Relaxed structures from a DFT study of Zn on Si's site at the 90° Shockley partial in Si (Fd-3m)

They can include metastable forms and reference structures, such as a clean host or a free molecule. Learned potentials proposed many of the starting structures, and made any amorphous part.

The defect in the dipole's cell (Si575Zn), relaxed in r2SCAN:
576
Lattice="18.8602 -18.9094 0.0129 21.0645 18.9094 -0.0214 0 0 15.3992" pbc="T T T"
Si 19.636 -16.142 0.021
Si 21.824 -15.339 0.021
Si 15.066 -12.996 0.017
Si 21.723 -12.977 0.023
Si 17.286 -12.2 0.019
Si 23.911 -12.152 0.012
Si 10.54 -9.867 0.014
Si 17.26 -9.834 0.02
Si 19.524 -6.694 0.005
Si 8.262 -5.884 0.012
Si 15.083 -5.911 0.018
Si 21.751 -5.901 0.007
Si 28.346 -5.93 0.019
Si 28.39 -3.586 0.028
Si 8.187 -3.51 0
Si 15.174 -3.542 0.009
Si 21.859 -3.541 0.005
Si 3.682 -2.753 0.021
Si 17.447 -2.768 0.008
Si 24.093 -2.75 -0.001
Si 17.744 -0.413 0.018
Si 1.082 0.403 0.031
Si 19.98 0.395 -0.006
Si 20.261 2.747 0.006
Si 34.013 2.704 0.015
Si 7.335 2.793 0.002
Si 13.743 2.89 0.017
Si 29.331 3.432 0.046
Si 22.51 3.544 0.005
Si 36.221 3.549 0.006
Si 15.953 3.599 0.008
Si 29.358 5.829 0.021
Si 16.015 5.936 0.01
Si 22.617 5.903 0.004
Si 31.603 6.641 -0.001
Si 18.226 6.707 0.004
Si 24.861 6.679 0.007
Si 24.892 9.047 0.004
Si 11.643 9.061 -0.009
Si 18.25 9.055 0.006
Si 13.85 9.823 0.025
Si 20.457 9.849 0
Si 27.127 9.829 0.016
Si 20.424 12.206 -0.003
Si 27.105 12.205 0.002
Si 16.023 12.939 -0.012
Si 22.633 12.997 -0.004
Si 22.538 15.357 -0.006
Si 18.106 16.135 -0.01
Si 3.347 -0.393 0.082
Si 7.629 0.43 0.072
Si 13.829 12.156 0.057
Si 30.602 -2.855 0.156
Si 13.35 0.608 0.265
Si 31.138 -0.612 0.66
Si 11.135 0.615 1.256
Si 33.341 -0.611 1.66
Si 11.723 -3.429 1.807
Si 10.575 2.867 1.76
Si 16.32 -16.142 1.944
Si 18.52 -15.332 1.946
Si 18.411 -12.971 1.949
Si 25.013 -12.951 1.924
Si 13.886 -12.262 1.94
Si 20.608 -12.15 1.938
Si 13.884 -9.869 1.922
Si 20.58 -9.783 1.899
Si 27.182 -9.815 1.908
Si 29.402 -9.096 1.926
Si 9.43 -9.043 1.945
Si 22.791 -9.04 1.913
Si 29.402 -6.776 1.932
Si 22.847 -6.687 1.927
Si 9.438 -6.638 1.932
Si 25.058 -5.904 1.921
Si 11.692 -5.829 1.872
Si 18.531 -3.56 1.943
Si 25.15 -3.552 1.925
Si 4.835 -3.532 1.95
Si 33.751 -2.9 1.927
Si 20.777 -2.756 1.93
Si 14.062 -2.709 1.911
Si 21.052 -0.4 1.912
Si 27.617 -0.426 1.883
Si 23.323 0.391 1.862
Si 37.709 0.406 1.915
Si 16.968 2.749 1.938
Si 23.623 2.741 1.918
Si 4.067 2.771 1.938
Si 32.727 3.382 1.931
Si 19.193 3.541 1.934
Si 25.916 3.491 1.915
Si 6.222 3.615 1.905
Si 12.71 3.728 1.921
Si 32.713 5.796 1.92
Si 19.298 5.899 1.93
Si 25.988 5.869 1.921
Si 12.732 6.035 1.93
Si 14.948 6.736 1.934
Si 21.521 6.696 1.929
Si 8.334 6.771 1.861
Si 28.266 9.029 1.939
Si 14.955 9.065 1.945
Si 21.556 9.057 1.927
Si 17.154 9.846 1.929
Si 23.781 9.846 1.927
Si 17.12 12.191 1.927
Si 23.757 12.212 1.924
Si 19.312 12.99 1.923
Si 25.981 13.01 1.928
Si 19.213 15.342 1.916
Si 21.399 16.147 1.917
Si 21.081 18.508 1.927
Si 16.126 -9.095 1.96
Si 16.184 -6.715 1.953
Si 31.595 -6.013 2.02
Si 18.437 -5.941 1.953
Si 27.365 -2.783 1.955
Si 7.059 -2.704 1.957
Si 14.53 -0.38 2.011
Si 4.476 0.422 2.002
Si 16.749 0.392 1.964
Si 30.382 2.645 2.031
Si 28.249 6.629 1.961
Si 31.577 -3.689 2.089
Si 6.79 -0.336 2.107
Si 29.812 0.338 2.322
Si 11.233 -0.344 3.463
Si 34.245 0.327 3.679
Si 9.464 3.685 3.694
Si 26.071 -9.068 3.837
Si 12.778 -9.04 3.848
Si 26.094 -6.74 3.848
Si 12.799 -6.639 3.826
Si 10.662 -2.651 3.754
Si 24.099 -2.738 3.847
Si 24.309 -0.389 3.824
Si 36.564 -0.414 3.785
Si 1.102 0.413 3.847
Si 26.523 0.379 3.775
Si 33.971 2.688 3.83
Si 13.683 2.779 3.827
Si 22.525 3.538 3.845
Si 36.189 3.512 3.838
Si 22.629 5.904 3.848
Si 9.443 6.01 3.763
Si 24.875 6.683 3.844
Si 24.91 9.06 3.846
Si 20.415 12.196 3.848
Si 27.148 12.253 3.847
Si 22.623 12.987 3.847
Si 22.52 15.345 3.841
Si 18.11 16.148 3.839
Si 19.641 -16.135 3.87
Si 21.823 -15.318 3.871
Si 15.037 -13.041 3.86
Si 21.709 -12.958 3.862
Si 17.237 -12.23 3.864
Si 23.911 -12.181 3.856
Si 10.548 -9.872 3.864
Si 17.255 -9.887 3.866
Si 23.864 -9.837 3.852
Zn 19.452 -9.086 3.852
Si 19.6 -6.687 3.858
Si 28.309 -6.04 3.853
Si 15.065 -5.885 3.865
Si 21.775 -5.868 3.853
Si 8.324 -5.804 3.865
Si 28.334 -3.733 3.862
Si 34.819 -3.611 3.88
Si 15.133 -3.508 3.87
Si 21.881 -3.519 3.851
Si 8.312 -3.388 3.855
Si 3.657 -2.762 3.865
Si 17.428 -2.763 3.867
Si 3.333 -0.4 3.871
Si 17.729 -0.406 3.922
Si 13.431 0.421 3.902
Si 19.998 0.389 3.872
Si 20.275 2.745 3.855
Si 26.99 2.704 3.877
Si 7.29 2.896 3.857
Si 15.901 3.549 3.857
Si 29.355 5.822 3.916
Si 15.992 5.902 3.858
Si 31.606 6.633 3.856
Si 18.207 6.685 3.852
Si 11.638 6.772 3.851
Si 18.239 9.038 3.85
Si 11.638 9.092 3.857
Si 13.857 9.815 3.877
Si 20.446 9.838 3.852
Si 27.149 9.86 3.856
Si 13.843 12.138 3.909
Si 16.022 12.955 3.862
Si 30.468 -2.871 4.025
Si 29.324 3.423 3.98
Si 7.701 0.606 4.123
Si 29.912 -0.62 4.529
Si 9.906 0.607 5.123
Si 27.699 -0.612 5.521
Si 10.442 2.852 5.626
Si 11.713 -3.439 5.739
Si 33.413 -0.436 5.716
Si 37.696 0.397 5.706
Si 8.348 6.751 5.713
Si 21.102 18.515 5.743
Si 16.294 -16.153 5.787
Si 18.502 -15.347 5.794
Si 18.399 -12.985 5.784
Si 25.011 -12.937 5.792
Si 13.929 -12.213 5.785
Si 20.598 -12.164 5.789
Si 13.903 -9.837 5.782
Si 20.561 -9.8 5.821
Si 27.188 -9.825 5.755
Si 16.14 -9.08 5.768
Si 22.772 -9.057 5.788
Si 29.396 -9.066 5.791
Si 9.428 -9.049 5.79
Si 16.197 -6.71 5.769
Si 22.826 -6.709 5.782
Si 29.398 -6.744 5.8
Si 9.436 -6.648 5.786
Si 31.603 -6.004 5.843
Si 18.448 -5.937 5.764
Si 25.033 -5.939 5.776
Si 11.685 -5.837 5.763
Si 18.544 -3.562 5.779
Si 25.097 -3.604 5.778
Si 4.819 -3.55 5.781
Si 27.305 -2.894 5.769
Si 20.789 -2.755 5.778
Si 33.705 -2.797 5.785
Si 7.028 -2.707 5.771
Si 14.023 -2.704 5.817
Si 21.07 -0.402 5.791
Si 4.316 0.416 5.822
Si 16.591 0.397 5.844
Si 23.307 0.404 5.772
Si 16.955 2.743 5.782
Si 4.07 2.783 5.781
Si 23.602 2.755 5.781
Si 19.189 3.534 5.775
Si 25.875 3.528 5.781
Si 32.852 3.503 5.788
Si 6.23 3.637 5.8
Si 12.656 3.582 5.753
Si 12.7 5.927 5.761
Si 19.296 5.896 5.776
Si 25.972 5.894 5.78
Si 32.776 5.876 5.778
Si 14.914 6.692 5.783
Si 21.523 6.687 5.773
Si 28.227 6.664 5.811
Si 14.938 9.033 5.798
Si 21.556 9.049 5.773
Si 28.257 9.05 5.788
Si 17.145 9.815 5.776
Si 23.781 9.834 5.773
Si 17.123 12.158 5.772
Si 23.752 12.2 5.769
Si 19.308 12.988 5.771
Si 25.974 12.994 5.771
Si 19.217 15.347 5.766
Si 21.405 16.15 5.767
Si 31.58 -3.681 5.897
Si 6.524 -0.371 5.883
Si 14.268 -0.342 5.946
Si 30.63 2.676 5.891
Si 31.229 0.368 6.177
Si 9.813 -0.374 7.309
Si 26.78 0.332 7.538
Si 10.411 -2.683 7.595
Si 24.457 -0.408 7.64
Si 34.517 0.37 7.602
Si 9.461 3.676 7.586
Si 9.437 5.999 7.638
Si 19.635 -16.144 7.718
Si 21.823 -15.34 7.72
Si 15.065 -12.997 7.716
Si 21.722 -12.978 7.707
Si 17.286 -12.201 7.717
Si 23.91 -12.152 7.708
Si 10.539 -9.867 7.721
Si 17.257 -9.835 7.711
Si 23.904 -9.808 7.707
Si 12.772 -9.059 7.702
Si 19.489 -9.058 7.742
Si 26.111 -9.035 7.687
Si 12.82 -6.673 7.673
Si 19.522 -6.694 7.718
Si 26.134 -6.696 7.7
Si 8.261 -5.884 7.71
Si 15.082 -5.91 7.695
Si 21.749 -5.901 7.705
Si 28.345 -5.931 7.722
Si 28.39 -3.586 7.73
Si 34.81 -3.635 7.685
Si 8.187 -3.51 7.698
Si 15.174 -3.542 7.701
Si 21.859 -3.541 7.71
Si 3.682 -2.754 7.72
Si 17.447 -2.766 7.702
Si 24.093 -2.75 7.7
Si 17.744 -0.412 7.71
Si 36.726 -0.41 7.664
Si 1.082 0.401 7.731
Si 19.98 0.395 7.695
Si 20.262 2.747 7.705
Si 27.024 2.693 7.668
Si 34.012 2.704 7.715
Si 7.335 2.793 7.7
Si 13.743 2.89 7.715
Si 29.33 3.431 7.748
Si 22.511 3.544 7.706
Si 36.221 3.548 7.706
Si 15.953 3.599 7.705
Si 29.358 5.828 7.723
Si 16.015 5.936 7.707
Si 22.617 5.903 7.704
Si 31.603 6.641 7.701
Si 11.643 6.739 7.681
Si 18.225 6.707 7.702
Si 24.861 6.679 7.707
Si 24.892 9.046 7.704
Si 11.643 9.061 7.687
Si 18.25 9.055 7.703
Si 13.849 9.822 7.723
Si 20.457 9.849 7.698
Si 27.127 9.829 7.715
Si 20.424 12.206 7.696
Si 27.104 12.205 7.702
Si 16.023 12.939 7.689
Si 22.633 12.996 7.695
Si 22.538 15.357 7.693
Si 18.106 16.134 7.689
Si 3.347 -0.394 7.78
Si 7.629 0.43 7.771
Si 13.829 12.156 7.757
Si 30.602 -2.856 7.858
Si 13.35 0.607 7.962
Si 31.138 -0.612 8.362
Si 11.135 0.614 8.954
Si 33.342 -0.607 9.363
Si 11.723 -3.428 9.505
Si 10.576 2.866 9.458
Si 16.321 -16.145 9.643
Si 18.521 -15.342 9.645
Si 18.416 -12.985 9.639
Si 25.017 -12.954 9.618
Si 13.892 -12.256 9.639
Si 20.623 -12.193 9.638
Si 13.887 -9.864 9.631
Si 27.193 -9.818 9.606
Si 16.129 -9.068 9.639
Si 29.41 -9.096 9.625
Si 9.425 -9.042 9.646
Si 22.803 -9.038 9.631
Si 29.405 -6.776 9.632
Si 16.168 -6.691 9.64
Si 22.837 -6.688 9.631
Si 9.437 -6.638 9.63
Si 18.415 -5.906 9.638
Si 25.053 -5.907 9.624
Si 11.692 -5.827 9.567
Si 25.145 -3.555 9.627
Si 4.835 -3.532 9.649
Si 18.521 -3.543 9.642
Si 33.751 -2.897 9.629
Si 20.773 -2.751 9.629
Si 14.062 -2.709 9.606
Si 21.05 -0.399 9.614
Si 27.614 -0.428 9.583
Si 23.321 0.391 9.563
Si 37.709 0.404 9.616
Si 23.621 2.741 9.619
Si 4.072 2.764 9.633
Si 16.968 2.75 9.634
Si 32.73 3.385 9.631
Si 19.193 3.543 9.632
Si 25.914 3.491 9.616
Si 6.223 3.612 9.604
Si 12.711 3.726 9.62
Si 32.717 5.8 9.622
Si 19.297 5.9 9.628
Si 25.986 5.868 9.622
Si 12.733 6.034 9.629
Si 14.949 6.734 9.633
Si 21.521 6.697 9.628
Si 8.337 6.769 9.56
Si 28.262 9.029 9.64
Si 14.957 9.063 9.643
Si 21.555 9.058 9.626
Si 17.155 9.845 9.628
Si 23.78 9.847 9.626
Si 17.12 12.189 9.627
Si 23.757 12.213 9.624
Si 19.312 12.988 9.622
Si 25.981 13.01 9.627
Si 19.213 15.34 9.615
Si 21.398 16.145 9.616
Si 21.081 18.505 9.626
Si 20.594 -9.837 9.654
Si 31.597 -6.013 9.72
Si 27.361 -2.785 9.656
Si 7.06 -2.705 9.657
Si 14.531 -0.38 9.708
Si 4.479 0.416 9.7
Si 16.749 0.394 9.659
Si 30.383 2.645 9.732
Si 28.247 6.629 9.661
Si 31.578 -3.688 9.79
Si 6.792 -0.339 9.806
Si 29.811 0.339 10.023
Si 11.234 -0.344 11.163
Si 34.253 0.337 11.379
Si 9.467 3.683 11.393
Si 26.092 -9.068 11.536
Si 12.773 -9.035 11.548
Si 26.096 -6.74 11.548
Si 12.794 -6.635 11.526
Si 24.079 -2.757 11.547
Si 10.663 -2.652 11.454
Si 24.297 -0.403 11.523
Si 36.566 -0.416 11.485
Si 1.103 0.407 11.547
Si 26.515 0.371 11.475
Si 33.984 2.703 11.529
Si 13.684 2.777 11.527
Si 22.523 3.541 11.544
Si 36.207 3.532 11.537
Si 22.628 5.905 11.547
Si 9.447 6.008 11.462
Si 24.874 6.684 11.544
Si 18.238 9.037 11.55
Si 24.907 9.061 11.546
Si 20.415 12.195 11.548
Si 27.148 12.254 11.547
Si 22.622 12.987 11.546
Si 22.52 15.345 11.541
Si 18.11 16.146 11.538
Si 19.643 -16.143 11.57
Si 21.83 -15.341 11.571
Si 15.059 -13.01 11.559
Si 21.729 -12.991 11.563
Si 17.283 -12.213 11.563
Si 23.92 -12.19 11.555
Si 10.543 -9.872 11.564
Si 17.256 -9.848 11.561
Si 23.892 -9.845 11.553
Si 19.481 -9.057 11.557
Si 19.521 -6.698 11.556
Si 28.312 -6.04 11.552
Si 15.057 -5.876 11.564
Si 21.747 -5.903 11.554
Si 8.326 -5.804 11.565
Si 28.334 -3.732 11.562
Si 34.82 -3.612 11.58
Si 15.13 -3.498 11.57
Si 21.852 -3.548 11.551
Si 8.313 -3.389 11.555
Si 3.657 -2.764 11.565
Si 17.422 -2.744 11.566
Si 3.335 -0.402 11.571
Si 17.726 -0.395 11.622
Si 13.433 0.419 11.601
Si 19.997 0.396 11.571
Si 20.273 2.748 11.554
Si 26.985 2.699 11.576
Si 7.292 2.895 11.556
Si 15.902 3.546 11.556
Si 29.353 5.82 11.616
Si 15.993 5.9 11.559
Si 31.604 6.633 11.555
Si 18.208 6.685 11.552
Si 11.641 6.771 11.55
Si 11.646 9.09 11.556
Si 13.863 9.813 11.576
Si 20.446 9.838 11.552
Si 27.146 9.861 11.556
Si 13.846 12.136 11.609
Si 16.023 12.954 11.561
Si 30.468 -2.871 11.725
Si 29.322 3.421 11.68
Si 7.703 0.604 11.823
Si 29.91 -0.619 12.23
Si 9.907 0.606 12.823
Si 27.696 -0.614 13.221
Si 10.443 2.851 13.327
Si 11.713 -3.438 13.441
Si 33.415 -0.431 13.414
Si 37.696 0.397 13.405
Si 8.353 6.749 13.412
Si 21.102 18.513 13.444
Si 16.296 -16.154 13.488
Si 18.504 -15.353 13.493
Si 18.406 -12.994 13.492
Si 25.017 -12.939 13.497
Si 13.936 -12.208 13.485
Si 20.614 -12.204 13.488
Si 13.91 -9.832 13.472
Si 20.584 -9.847 13.465
Si 27.204 -9.827 13.453
Si 16.148 -9.054 13.487
Si 22.793 -9.057 13.476
Si 29.407 -9.066 13.489
Si 9.423 -9.048 13.489
Si 16.183 -6.686 13.481
Si 22.82 -6.71 13.479
Si 29.402 -6.743 13.499
Si 9.436 -6.647 13.487
Si 31.606 -6.003 13.541
Si 18.426 -5.905 13.48
Si 25.03 -5.942 13.473
Si 11.686 -5.836 13.467
Si 25.093 -3.607 13.476
Si 4.82 -3.549 13.481
Si 18.536 -3.546 13.478
Si 27.302 -2.896 13.467
Si 20.785 -2.75 13.478
Si 33.707 -2.794 13.483
Si 7.03 -2.708 13.471
Si 14.023 -2.703 13.521
Si 21.068 -0.401 13.489
Si 4.319 0.411 13.523
Si 16.59 0.399 13.547
Si 23.305 0.405 13.471
Si 16.956 2.744 13.486
Si 4.076 2.776 13.485
Si 23.6 2.754 13.479
Si 19.189 3.536 13.476
Si 25.873 3.528 13.48
Si 32.856 3.507 13.487
Si 6.233 3.634 13.499
Si 12.657 3.58 13.454
Si 12.701 5.926 13.461
Si 19.295 5.897 13.477
Si 25.97 5.894 13.479
Si 32.78 5.88 13.475
Si 14.915 6.691 13.484
Si 21.522 6.688 13.473
Si 28.225 6.664 13.509
Si 14.939 9.032 13.499
Si 21.555 9.05 13.474
Si 28.253 9.05 13.486
Si 17.146 9.813 13.477
Si 23.78 9.835 13.473
Si 17.124 12.156 13.472
Si 23.752 12.201 13.469
Si 19.308 12.988 13.471
Si 25.974 12.995 13.471
Si 19.217 15.346 13.466
Si 21.405 16.149 13.468
Si 31.583 -3.68 13.596
Si 6.527 -0.373 13.583
Si 14.268 -0.341 13.648
Si 30.633 2.678 13.589
Si 31.231 0.37 13.875
Si 9.813 -0.374 15.01
Si 26.78 0.332 15.237
Si 10.411 -2.683 15.297
Si 24.457 -0.408 15.337
Si 34.517 0.371 15.302
Si 9.462 3.677 15.286
Si 9.437 6 15.341
Si 23.911 -9.808 15.4
Si 12.774 -9.059 15.396
Si 19.493 -9.059 15.38
Si 26.116 -9.035 15.375
Si 12.82 -6.673 15.379
Si 26.135 -6.696 15.396
Si 34.81 -3.635 15.383
Si 36.726 -0.409 15.363
Si 27.024 2.693 15.365
Si 11.643 6.739 15.381
